Computed values

PBEsol predicts that orthorhombic PdIrGe₂ in Pmc2₁ has an elastic-constant Debye temperature TD of 340.4 K. PBEsol predicts that tetragonal Fr₂NbSeCl₅ in I4mm (+1.5% uniaxial strain parallel to [001]) has a lowest ω_opt(Γ) (< 0 if imaginary) of 32.49 1/cm, an average high-frequency dielectric constant of 3.589, a polarization-averaged long-wavelength refractive index of 1.894 and a Δn (ne − no) of 0.088. r²SCAN predicts that orthorhombic Ti₃Ta in Cmcm has a V/N of 17.4 A^3/atom. When Au2Al (phase not stated) is measured, the band gap is 0 eV (metallic, no gap). HSE12s predicts that cubic Au₂Al in Fm3̄m has a theoretical band gap of 0.00 eV. HSE06 gives orthorhombic LaNiIn₂Si in Imm2 (in the LaPdIn₂Si lattice) a N(E) within ~0.2 eV of EF of 0.214 states/eV per atom. LDA predicts that orthorhombic ScPb₂NbO₆ in Amm2 has a hole effective mass (harmonic mean over directions) of 0.536 m_e. PBEsol gives orthorhombic FeNiSi₈ in Cmmm (remark: without LO-TO splitting) a highest Γ-point phonon frequency of 469 1/cm. LDA predicts that rhombohedral Y₂PTe in R3̄m has a V/N of 24.3 A^3/atom. PBEsol predicts that tetragonal Zn₂GeSiN₄ in I4̄2m has an incompressibility of 201 GPa. r²SCAN gives orthorhombic Ag₂ScF₅ in Immm (at p = 3 GPa) an a of 4.007 Å, a lattice parameter b of 5.556 Å, a c of 9.877 Å, a density of 5.373 g/cm³, an avg. NN distance rNN of 2.103 Å and a shortest center-to-vertex distance in the F coordination polyhedron of 1.994 Å. HSE06+D3(BJ) gives orthorhombic InSbS₃ in Cmc2₁ (-2.4% uniaxial strain parallel to [010]) a theoretical band gap of 0.95 eV. QSGW predicts that trigonal ScIn₂N₃ in P3̄m1 (ε_biax = -1% in the (0001) plane) has a theoretical band gap of 2.47 eV. PBEsol predicts that rhombohedral Sr₂Al₃Sn in R3̄m has a single-crystal elastic constant C33 of 76.59 GPa, a single-crystal elastic constant C44 of 38.20 GPa, an intraband plasma frequency ωp (isotropic average) of 4.601 eV, an in-plane Drude plasma frequency of 4.546 eV, a Drude ħω_p (c-axis component) of 4.707 eV and a direction-averaged resistivity scaling figure of merit (ρ0λ) of 15.64 10⁻¹⁶ Ω m². SOGGA gives rhombohedral InAl₄P₅ in R3m a conduction-band effective mass of 0.33 m_e. PET-OMat-S (machine-learned potential) gives orthorhombic NbW₂C₂N in Amm2 (remark: without LO-TO splitting) a highest Γ-point phonon frequency of 662 1/cm. r²SCAN+D3(BJ) predicts that tetragonal Hf₃RuCd₂ in P4/mmm has a theoretical band gap of 0.00 eV.